At the PBEsol level, ZB GaN containing 8.33% beryllium and 8.33% hafnium (cation basis) (cell and ions relaxed to zero stress, single Ga40Be4Hf4N48 SQS cell) (remark: not checked against measurements) shows an energy difference from the wurtzite phase, E − E_wurtzite of 5.3 meV per formula unit. At the r²SCAN+rVV10//rev-vdW-DF2 level, the reaction Co(CH2CHCH2)(CO)3(g) + 1/2 CH3OH(g) → Co(s) + 3/2 CH2CCH2(g) + 3/2 CO2(g) + 1/2 HCHO(g) (remark: this method missed its lab check, putting depositions too far uphill) shows an electronic energy of reaction of 1.53 eV, a Gibbs reaction energy at 200 °C, all gases at 1 bar each of 0.11 eV, a Gibbs reaction energy at 300 °C, all gases at 1 bar each of -0.15 eV and a Gibbs reaction energy at 400 °C, all gases at 1 bar each of -0.41 eV. According to LDA on r²SCAN+rVV10 geometries, a shorted capacitor of polar (Pca21) Hf0.5Zr0.5O2 (001) between Mo(110) electrodes (8 cation planes thick, ordered alloy, bcc Mo strained to fit the film, single domain, polarization counted from cubic fluorite, with Sn in place of all the outermost cations at its top interface, at the top electrode) (remark: the same calculation in r2SCAN+rVV10 missed its lab check; an interface reacted; includes any change in the interface's bonding) has a change in electron barrier height on polarisation reversal (pointing away from the electrode minus towards it) of 0.58 eV. According to r²SCAN+rVV10, the reaction O-H* + Fe(iPr-amd)2 → O-Fe(iPr-amd)* + HiPr-amd (first ligand exchange; iPr-amd = N,N'-diisopropylacetamidinato) on α-cristobalite SiO2(101) surface with a single-silanol density of 4.9 nm⁻² (1.63 nm² simulation cell) (remark: not checked against measurements) has an E_ads of the unreacted molecule (negative = bound) of -1.30 eV, a ΔE_rxn from the separated reactants to the separated products of -0.58 eV, an energy change from the separated reactants to the separated products, at the energetically preferred site found of -0.72 eV, a pre-desorption reaction energy, from separated reactants to adsorbed products of -2.10 eV and an energy of desorption of the gaseous product of 1.52 eV. According to HSE06, Au on Ti's site in tetragonal SrTiO3 (I4/mcm) (charge 0, spin 1/2, about C1 symmetry, nucleus: Ti with 6 O at 1.83 to 2.02 Å, 3.95 Å from the atom with the most spin) (remark: this charge is never the stable one; some of the distortion may be the host's own) has a N↑ − N↓ in the atom's Voronoi cell of 0.029 electrons, a s-projected spin magnetization within the atom's PAW sphere of 0.004 electrons, a p-orbital spin population in the atom's PAW sphere of 0.007 electrons and a d contribution to the site's PAW-sphere spin magnetisation of 0.029 electrons. According to HSE06 on r²SCAN geometries, an O atom (neighbours Ga at 1.90 Å (which has 5 O), Ga at 2.00 Å (5 O), In at 2.16 Å (4 O); 3.54 Å from the defect) at an O vacancy with one H 3.7 Å away (charge 0; as H on metal; the missing O was bonded to 2 In and 1 Ga; the metals nearest to the vacant site are In at 2.0 Å, Zn at 2.2 Å, Zn at 2.6 Å, Zn at 2.7 Å and Ga at 2.9 Å) in amorphous InGaZnO4 (cooled at 270 K/ps) (remark: not checked against measurements; a learned potential made the glass; it may ionize in a larger cell) has an A_iso(¹⁷O) of -66.5 MHz, a smallest-magnitude principal value of the ¹⁷O hyperfine tensor of -55.4 MHz, an intermediate-magnitude principal component of the oxygen-17 hyperfine interaction of -55.8 MHz and an oxygen-17 principal hyperfine parameter A of largest magnitude of -88.2 MHz. At the binary-encounter-Bethe (BEB) theory on G0W0 levels//ωB97X-D3(BJ) level, gaseous AsI2 (name: arsenic diiodide) (remark: not checked against measurements) shows an electron-impact total ionization cross section (TICS) at 10 eV of 0.390 Å², an electron-impact total ionization cross section (TICS) at 12 eV of 2.14 Å², an electron-impact total ionization cross section (TICS) at 15 eV of 5.37 Å², an electron-impact total ionization cross section (TICS) at 20 eV of 9.30 Å², an electron-impact total ionization cross section (TICS) at 30 eV of 13.6 Å² and an electron-impact total ionization cross section (TICS) at 50 eV of 15.7 Å². At the rev-vdW-DF2 level, the band of the O-H stretch of OH bonded to two Hf (one mode per cell) at the reacting site after the step O-H* + RuCp2 → O-Ru(C5H5)* + CpH on hydroxylated (-111) face of monoclinic-phase HfO2 with singly coordinated OH at 2.3 nm⁻² and bridging OH at 2.3 nm⁻² (slab model with a cell area of 1.3 nm²) (remark: such values missed their lab check in r2SCAN+rVV10; the product may have lower forms) shows a harmonic vibrational wavenumber ν̃ of 3620 cm⁻¹. According to ωB97M-V/C-PCM//B3LYP-D4, the rupture of the Si–O linkage of Si(OH)F2-OH by HF acting together with H3O⁺ in water (3 extra explicit H2O, [preassociated etchant] = 1 M, associative mechanism) (remark: this method missed its lab check) has a free energy of TS1 (Si–F formation with H transfer) relative to the isolated reactants at 25 °C of 54.2 kJ/mol, a relative free energy ΔG of the adduct IM1 at 25 °C (separated reactants taken as zero) of 39.1 kJ/mol and a free energy of intermediate 2 (an adduct) with respect to the isolated reactants at 25 °C of 11.6 kJ/mol. According to HISS, In on Si's site near the interface of SiO2 on Si0.75Ge0.25(001) strained to Si (3.5 Å into the Si0.75Ge0.25 from interface 1) (remark: one site in one model; the same calculation in HSE06 missed its lab check) has an ε(0/-1) − E_VBM, Si0.75Ge0.25 of 0.01 eV. According to r2SCAN, a Sr substitutional on Hf complexed with a Ta substitutional on Hf in ordered Hf0.5Zr0.5O2 (#7) (alloy with ordered site occupancies, energetically preferred defect structure taken separately for each charge) (remark: not checked against measurements) has a minimum principal component of the elastic dipole tensor, charge state -1, Fermi level at the valence band maximum (positive for expansion) of 11.1 eV, an intermediate principal value of the force dipole tensor (elastic dipole, positive for dilation of the crystal) in the -1 charge state, EF at the valence band top of 13.9 eV and a largest elastic dipole eigenvalue at charge -1, Fermi energy at the valence-band maximum (positive if the lattice expands) of 19.7 eV. At the PBEsol level, polar orthorhombic (Pca21) HfO2 with Sr on 6.25% of the cation sites and W on 6.25% of the cation sites (stress-free, one quasi-random Hf28Sr2W2O64 cell, single domain, axis 1 the long one and 3 along the polarization as counted from fluorite) (remark: not checked against measurements) shows a piezoelectric modulus e33 of -1.50 C m⁻², a piezoelectric modulus e31 of -2.01 C m⁻², a piezoelectric modulus e32 of -1.47 C m⁻², a piezoelectric modulus e15 of -0.25 C m⁻² and a piezoelectric modulus e24 of 0.69 C m⁻². According to HSE06 + one-dimensional multiphonon theory, a Ge substitutional on La in A-lanthanum oxide (net spin moment: 1 μB for charge 0, 0 μB for charge -1, metastable defect configuration for charge -1) (remark: one charge is never the lowest (negative U); one vibration describes it poorly; depends on where the coupling is taken; such values missed their lab check badly, and real capture can be far faster) has a direct nonradiative multiphonon electron capture cross section at T = 300 K, initial charge state 0 of 5.1e-17 cm², a direct nonradiative multiphonon electron capture cross section at T = 150 K, initial charge state 0 of 3.9e-17 cm², a direct nonradiative multiphonon electron capture cross section at T = 450 K, initial charge state 0 of 7e-17 cm², a direct multiphonon electron capture coefficient at 300 K for the defect in charge state 0 of 5.8e-10 cm³/s and an activation energy of the electron capture cross-section near 300 K, charge state 0 of 0.02 eV. At the rev-vdW-DF2 level, SiH2Cl on Co/Si-terminated CoSi(100) with 4.3 preadsorbed PF3 per nm² (periodic surface cell of 1.17 square nanometres) shows a shortest Si-Co distance (adsorbate Si, surface Co) of 2.27 Å, a longest Si–H bond in the adsorbed species of 1.50 Å and a d(Si–Cl) in the adsorbate of 2.10 Å. According to r²SCAN+rVV10, the band of the symmetric Ru-N stretch of N bonded to two C and two Ru (mixed with the motion of the slab's own bonds; one mode per cell) at the reacting site before the step NMe2* → MeN=CH2* + H* (earlier: NMe2 is adsorbed alone) on bare ruthenium (0001) substrate (slab model with a cell area of 1.0 nm²) has an average length of the stretching bonds of 2.136 Å, a bond-parallel Cartesian force constant k∥ between the two bonded atoms of 5.3 eV/Å² and a weight of the assigned motion in the band of 41 %. At the r²SCAN-D4/SMD//B3LYP-D4 level, hydrolysis of the In–P bond in the InP cluster model In(OH)2(H2O)-PH2 by H2O in aqueous solution (extra explicit H2O: 2, medium: pure water, reaction: hydrolysis) (remark: this method missed its lab check; includes the metal's uptake of water; the metal may hold too few waters) shows a Gibbs free energy of TS2 (In–P bond cleavage) relative to the separated reactants at 25 °C of 29.9 kJ/mol and a Gibbs free energy of the product complex relative to the separated reactants at 25 °C of 23.1 kJ/mol. According to TASK, an O vacancy in the interfacial region of orthorhombic HfO2(100) on amorphous SiO2 (0.3 Å into orthorhombic HfO2 from interface 2, site bonded to 2 Hf + 1 Si) (remark: one site in one model; a metastable level in HSE06; the defect moves or rebonds away from this site; a nearby site is lower; a lower state of another sort isn't counted; not converged with the cell's size; the same calculation in HSE06 missed its lab check) has a trap energy above the o-HfO2 valence band maximum, +2/+1 transition of 4.79 eV. According to DD-PBE0 on HSE06 geometries, a B substitutional on Al complexed with the N self-interstitial in aluminum nitride (charge 0, spin 1/2, about Cs symmetry, nucleus: Al with 4 N at 1.88 to 1.91 Å, 4.21 Å from the atom with the most spin, mean of 2 alike) (remark: the isotropic part lacks core polarization) has an isotropic component of the aluminum-27 hyperfine interaction of 5.02 MHz and an axial part b of the aluminum-27 hyperfine interaction (A∥ = A_iso + 2b) of 0.58 MHz. At the ωB97M-V/C-PCM//B3LYP-D4 level, the Si–Si bond-breaking reaction of OH⁻ with SiH3-SiH3, a cluster model for silicon, in water (4 additional explicit water molecules, 1 M etchant, associative mechanism) (remark: this method missed its lab check) shows a ΔGRC relative to isolated reactants (T = 25 °C) of 36.6 kJ/mol, a G_rel of the 1st TS (forming Si–O bond, 25 °C, zero at separated reactants) of 40.6 kJ/mol, a relative free energy ΔG of the adduct IM1 at 25 °C (separated reactants taken as zero) of 30.5 kJ/mol, a ΔG‡ of TS2 (Si–Si scission, 25 °C) measured from the separated reactants of 38.4 kJ/mol, a ΔG(IM2) relative to isolated reactants (bond cleaved, new group on central atom, T = 25 °C) of 22.5 kJ/mol and a Gibbs free energy change at 25 °C from the isolated reactants to the third transition state (transfer of hydrogen) of 22.4 kJ/mol. At the rev-vdW-DF2//r²SCAN+rVV10 level, ClF3 adsorbed on hydroxylated β-Ga2O3(010) with 5.8 terminal OH and 5.8 bridging OH per nm² (non-dissociative adsorption, θ = 0.73 nm⁻²) (remark: not checked against measurements; partly dissociated, with a bond stretched by over 18%; at best metastable, as a reacted form is lower in r2SCAN+rVV10) shows an adsorbate binding energy Eb (more negative = stronger binding) of -1.13 eV. According to HSE06+D3(BJ)//r²SCAN+rVV10, a 2-atom Sn cluster on Si(100)-(2×1), with one H on each dimer atom (lowest form found, unreacted with the surface) (remark: the same calculation in r2SCAN+rVV10 missed its lab check; the intact adatom is only metastable; rests on an intact structure that is metastable against reacting with the surface; the flat form isn't level) has a −E_form per atom of the adsorbed cluster, relative to isolated adatoms (positive = stable) of 0.83 eV and an E_(N−1) + E1 − EN (adsorbed clusters and isolated adatom) of 1.66 eV. At the optB86b-vdW on r²SCAN geometries level, Ta in solid solution in ScAl intermetallic (#221) (rich limits from the elemental reference phases or the onset of spontaneous vacancy formation, neglecting secondary compound phases) (remark: the same calculation in r2SCAN missed its lab check) shows an equilibrium Ea for Sc-vacancy-assisted diffusion from the ground-state site, Sc-rich of 4.49 eV and an equilibrium activation energy for diffusion by the Sc vacancy mechanism, relative to its most stable site (Al-rich limit) of 1.79 eV. According to LAK with a full core hole on r²SCAN geometries, an O atom (neighbours Ga at 1.81 Å (which has 4 O), Ga at 1.87 Å (6 O), Ga at 1.93 Å (5 O)) in amorphous InGaO_x (In/Ga = 1/2) (defect-free, melt-quenched sample 2, broadened by 1 eV, energy scale aligned to the experimental peak of ZnO) (remark: such values missed their lab check; a learned potential made the glass) has an E_onset (O K-edge, σ = 0.25 Mb) of 533.01 eV, an absorption-weighted mean photon energy ⟨E⟩ at the O K edge from 528 to 548 eV of 539.18 eV, a X-ray absorption peak energy Ep (O K edge, 1st of 2 peaks) of 535.5 eV and an O K-edge absorption peak energy (2nd of 2 peaks) of 543.5 eV. According to r²SCAN+rVV10//rev-vdW-DF2, the reaction Ru(Me-amd)2* → Ru(Me-amd)* + Me-amd* on Al/Ru-terminated RuAl(110) (Me-amd: N,N'-dimethylacetamidinate) (remark: this method puts whole depositions too far uphill; the slab's lower magnetic state isn't used) has a reaction energy at infinite separation of the adsorbed species of 0.65 eV. According to HSE06, a C substitutional on Mg in ordered Mg0.5Zn0.5Se (#115) (ordered alloy) has a most positive stable charge state of 2 e and a q_min (lowest stable charge state) of -2 e. At the RPBE//rev-vdW-DF2 level, the reaction Ni(acac)2* → Ni(CH3C(O)CHC(CH2)O)(acac)* + H* on Al-terminated Ni2Al3(10-11) (acac: acetylacetonate) (remark: this method puts whole depositions too far uphill) shows a reaction energy at infinite separation of the adsorbed species of -0.25 eV. At the binary-encounter-Bethe (BEB) theory on Hartree-Fock orbitals with an ωB97M-V threshold level, gaseous AlMe(NEt2) (name: (diethylamido)(methyl)aluminium) (remark: this method missed its lab check) shows a peak value of the total electron ionisation cross-section Q_ion of 19.2 Å². According to PBEsol on HSE06 geometries, an O vacancy with 2 Al in place of Hf and Zr beside it (charge 0; 1.1 Å into the orthorhombic Hf0.5Zr0.5O2 from the interface; nearest its centre are O at 1.7 Å, Al at 2.1 Å and O at 2.1 Å) in a stack of Hf0.5Zr0.5O2 (orthorhombic, (100) orientation) on SiO2 (amorphous) (remark: atoms' shifts narrowly missed their lab check; one small model of the interface; the alloy is an ordered stand-in) has a defect-induced O 1s core-level binding-energy shift without final-state effects, for an individual atom 3.7 Å from the defect centre of -0.57 eV, a defect-induced Si 2p core-level binding-energy shift without final-state effects, for an individual atom 3.7 Å from the defect centre of 0.04 eV, a defect-induced O 1s core-level binding-energy shift without final-state effects, for an individual atom 3.8 Å from the defect centre of -0.24 eV, a defect-induced O 1s core-level binding-energy shift without final-state effects, for an individual atom 4.4 Å from the defect centre of -0.32 eV, a defect-induced Si 2p core-level binding-energy shift without final-state effects, for an individual atom 4.6 Å from the defect centre of 0.06 eV and a defect-induced Zr 3d core-level binding-energy shift without final-state effects, for an individual atom 5.3 Å from the defect centre of -0.43 eV. At the rev-vdW-DF2 level, CH3OH* dissociation to CH2OH* and H* on the PhEt-covered Mo(321) surface (1.2 PhEt/nm²) (1.67 nm² cell, PhEt: ethylbenzene) (remark: this method missed its lab check on clean surfaces' barriers) shows an activation barrier relative to the adsorbed reactant of 0.68 eV and a reverse reaction barrier with respect to separately adsorbed products of 1.35 eV. According to r²SCAN+rVV10 on rev-vdW-DF2 geometries, an ordered monolayer of the carboxylic acid C12H22O2 (R-COOH → RCOO* + ½ H2, R = undec-10-enyl) on adsorbate-free Ta(110) surface (coverage 4.35 molecules nm⁻², 1 per surface cell) (remark: this kind of calculation missed its lab check; such changes were mostly too negative; a carboxylate has bent over, and binds through its carbon too) has a work function change upon coating of -1.43 eV. At the LAK on r²SCAN geometries level, an H atom (neighbours Ga at 1.58 Å (which has 3 O), Zn at 2.10 Å (2 O); nearest O at 2.77 and 2.77 Å) at an O vacancy holding two H (charge 0; as two H on metals; the missing O was bonded to 1 Ga and 3 Zn; nearest metals Zn at 1.6 Å, Ga at 2.0 Å, Zn at 2.2 Å, Zn at 2.3 Å and Ga at 3.3 Å) in amorphous GaZnO_x (Ga/Zn = 1/5) (remark: such values missed their lab check, which had only other elements; a learned potential made the glass) shows a ²H quadrupolar coupling constant (C_Q) of 0.069 MHz and a quadrupolar asymmetry parameter ηQ of 0.24. At the PBEsol level, adsorbed atomic P on the (111) surface of Cu (Fm-3m) (unreconstructed, with the A step (close-packed, with a square microfacet), on the vicinal (557) surface with terraces 12.4 Å wide, one P per 7.6 Å of step, with P at the step, bonded to 2 Cu of the step's foot, 2 Cu of the step's edge and 1 Cu of the terrace) (remark: not checked against measurements) shows an energy relative to the most stable terrace site of -0.96 eV.